| compound | space group | case | method | remark | result |
|---|---|---|---|---|---|
| rhombohedral AuClO2Sr2 | R-3m, no. 166 | - | PBEsol | - | shear modulus (Hill average) 18.03 GPa; Young's modulus (Hill average) 48.72 GPa; elastic constant C11 85.95 GPa; elastic constant C12 47.55 GPa; elastic constant C13 35.28 GPa |
| rhombohedral CsI6InRb2 | R3, no. 146 | - | PET-MAD-S 1.6+D3(BJ) (machine-learned potential) | - | shear modulus (Hill average) 3.89 GPa; Young's modulus (Hill average) 10.44 GPa; elastic constant C11 20.97 GPa; elastic constant C12 11.51 GPa; elastic constant C13 8.48 GPa; elastic constant C33 10.51 GPa |
| tetragonal B2CTe | I-42d, no. 122 | - | PET-OMat-S (machine-learned potential) | - | shear modulus (Hill average) 127.1 GPa; Young's modulus (Hill average) 302.8 GPa; elastic constant C11 322.7 GPa; elastic constant C12 51.42 GPa; elastic constant C13 106.2 GPa; elastic constant C33 300.2 GPa |
| monoclinic CaNa2SSiTe3 | Cm, no. 8 | - | PET-OMat-S (machine-learned potential) | - | shear modulus (Hill average) 6.08 GPa; Young's modulus (Hill average) 16.63 GPa; Poisson's ratio (Hill average) 0.367; longitudinal speed of sound in a polycrystal 2.772 km/s; transverse speed of sound in a polycrystal 1.271 km/s; elastic Debye temperature 138.5 K |
| rhombohedral IrLu2MgO6 | R-3, no. 148 | - | SevenNet-l3i5 (machine-learned potential) | - | shear modulus (Hill average) 48.85 GPa; Young's modulus (Hill average) 128.1 GPa; elastic constant C11 226.6 GPa; elastic constant C12 109.0 GPa; elastic constant C13 68.92 GPa; elastic constant C33 130.6 GPa |
| hexagonal Al2RuTi | P-6m2, no. 187 | - | PET-OMAD-S (machine-learned potential) | - | shear modulus (Hill average) 74.30 GPa; Young's modulus (Hill average) 187.5 GPa; elastic constant C11 196.7 GPa; elastic constant C12 77.44 GPa; elastic constant C13 96.22 GPa; elastic constant C33 265.1 GPa |
| orthorhombic AlO4V | Cmcm, no. 63 | - | PET-MAD-S 1.6 (machine-learned potential) | - | shear modulus (Hill average) 74.59 GPa; Young's modulus (Hill average) 185.6 GPa; Poisson's ratio (Hill average) 0.244; longitudinal speed of sound in a polycrystal 7.779 km/s; transverse speed of sound in a polycrystal 4.527 km/s; elastic Debye temperature 676.6 K |
| orthorhombic GeSiTiW | Pmm2, no. 25 | - | PET-OMAD-S (machine-learned potential) | - | shear modulus (Hill average) 57.67 GPa; Young's modulus (Hill average) 155.5 GPa; Poisson's ratio (Hill average) 0.348; longitudinal speed of sound in a polycrystal 5.173 km/s; transverse speed of sound in a polycrystal 2.497 km/s; elastic Debye temperature 339.4 K |
| trigonal CaClO6Tl | P312, no. 149 | - | PBEsol | - | shear modulus (Hill average) 33.17 GPa; Young's modulus (Hill average) 88.86 GPa; elastic constant C11 192.5 GPa; elastic constant C12 128.6 GPa; elastic constant C13 39.62 GPa |
| tetragonal AlIrRhTi | I-4m2, no. 119 | - | PET-OMat-S (machine-learned potential) | - | shear modulus (Hill average) 95.42 GPa; Young's modulus (Hill average) 248.5 GPa; elastic constant C11 308.6 GPa; elastic constant C12 158.6 GPa; elastic constant C13 163.9 GPa; elastic constant C33 292.6 GPa |
| orthorhombic Hf2O8PbSi | Cmm2, no. 35 | - | BEEF-vdW | - | shear modulus (Hill average) 95.53 GPa; Young's modulus (Hill average) 245.1 GPa; Poisson's ratio (Hill average) 0.283; longitudinal speed of sound in a polycrystal 6.149 km/s; transverse speed of sound in a polycrystal 3.383 km/s |
| trigonal Ga4In2PSb5 | P3m1, no. 156 | - | SevenNet-l3i5+D3(BJ) (machine-learned potential) | - | shear modulus (Hill average) 17.26 GPa; Young's modulus (Hill average) 45.61 GPa; elastic constant C11 63.93 GPa; elastic constant C12 29.25 GPa; elastic constant C13 28.53 GPa; elastic constant C33 84.17 GPa |
| Cs2KRbO4Cl2 | Cm | - | MACE-MPA-0 (machine-learned potential) | - | shear modulus (Hill average) 6.21 GPa; Young's modulus (Hill average) 16.39 GPa; highest zone-centre vibration of the computed cell 1130 cm⁻¹; energy of mixing from CsRbO2Cl and CsKO2Cl in the Cm structure -0.505 meV/atom; Poisson's ratio (Hill average) 0.320; longitudinal speed of sound in a polycrystal 2.849 km/s |
| trigonal Ag2P4Sn2Sr3 | P-3m1, no. 164 | - | PET-OMat-S (machine-learned potential) | - | shear modulus (Hill average) 18.38 GPa; Young's modulus (Hill average) 48.34 GPa; elastic constant C11 75.81 GPa; elastic constant C12 49.75 GPa; elastic constant C13 25.90 GPa; elastic constant C33 53.36 GPa |
| tetragonal InPd2Zn | P4/mmm, no. 123 | - | SevenNet-0 (machine-learned potential) | - | shear modulus (Hill average) 19.74 GPa; Young's modulus (Hill average) 56.22 GPa; Poisson's ratio (Hill average) 0.424; longitudinal speed of sound in a polycrystal 3.865 km/s; transverse speed of sound in a polycrystal 1.405 km/s; elastic Debye temperature 187.3 K |
| orthorhombic Cd3Sc4Sn4Zn | Imm2, no. 44 | - | PET-MAD-S 1.6 (machine-learned potential) | - | shear modulus (Hill average) 29.63 GPa; Young's modulus (Hill average) 78.33 GPa; highest zone-centre vibration of the computed cell 240.0 cm⁻¹; Poisson's ratio (Hill average) 0.322; longitudinal speed of sound in a polycrystal 4.055 km/s; transverse speed of sound in a polycrystal 2.079 km/s |
| tetragonal CSi5Ti8 | I-4, no. 82 | - | PET-OMat-S (machine-learned potential) | - | shear modulus (Hill average) 73.25 GPa; Young's modulus (Hill average) 185.7 GPa; elastic constant C11 301.1 GPa; elastic constant C12 66.69 GPa; elastic constant C13 58.41 GPa; elastic constant C33 238.3 GPa |
| orthorhombic CoNi5 | Cmmm, no. 65 | - | EAM (force field) | - | shear modulus (Hill average) 81.69 GPa; Young's modulus (Hill average) 212.8 GPa; Poisson's ratio (Hill average) 0.303; longitudinal speed of sound in a polycrystal 5.692 km/s; transverse speed of sound in a polycrystal 3.027 km/s; elastic Debye temperature 453.6 K |
| delafossite AgAlO2 | R-3m, no. 166 | - | PBEsol | - | shear modulus (Hill average) 63.69 GPa; Young's modulus (Hill average) 170.0 GPa; elastic constant C11 303.0 GPa; elastic constant C12 86.79 GPa; elastic constant C13 73.79 GPa |
| rhombohedral BeCdSSe | R3m, no. 160 | - | PET-MAD-S 1.6 (machine-learned potential) | - | shear modulus (Hill average) 25.79 GPa; Young's modulus (Hill average) 67.86 GPa; elastic constant C11 84.70 GPa; elastic constant C12 39.52 GPa; elastic constant C13 42.30 GPa; elastic constant C33 153.5 GPa |
| MoWTe4 | P-6m2 | 1 + 1 superlattice | rVV10 | - | shear modulus (Hill average) 27.70 GPa; Young's modulus (Hill average) 67.67 GPa; highest zone-centre vibration of the computed cell 271.4 cm⁻¹; Poisson's ratio (Hill average) 0.222 |
| rhombohedral Ag2LaLi | R-3m, no. 166 | - | PET-OMAD-S (machine-learned potential) | - | shear modulus (Hill average) 14.66 GPa; Young's modulus (Hill average) 40.02 GPa; elastic constant C11 66.75 GPa; elastic constant C12 41.08 GPa; elastic constant C13 37.41 GPa; elastic constant C33 79.00 GPa |
| tetragonal HgMnPd | P4/nmm, no. 129 | - | SevenNet-l3i5 (machine-learned potential) | not the ground state; doubtful: it relaxed to a cell whose proportions differ from the given one's by over 8% | shear modulus (Hill average) 39.18 GPa; Young's modulus (Hill average) 109.6 GPa; elastic constant C11 250.8 GPa; elastic constant C12 173.1 GPa; elastic constant C13 137.5 GPa; elastic constant C33 237.5 GPa |
| orthorhombic Ag3NbSe2Te2 | Cmm2, no. 35 | - | SevenNet-0 (machine-learned potential) | - | shear modulus (Hill average) 6.62 GPa; Young's modulus (Hill average) 18.00 GPa; Poisson's ratio (Hill average) 0.360; longitudinal speed of sound in a polycrystal 2.374 km/s; transverse speed of sound in a polycrystal 1.111 km/s; elastic Debye temperature 117.2 K |